First-principles data

crystal	space group	functional	remark	energy of mixing from Sn3Ge3N8 and Sn3Ge3P8 in the P-6 structure [meV/atom]
Sn<sub>3</sub>Ge<sub>3</sub>P<sub>5</sub>N<sub>3</sub>	P-6	DFT-r2SCAN	doubtful: the cell and its end members may not have kept one structure	299.3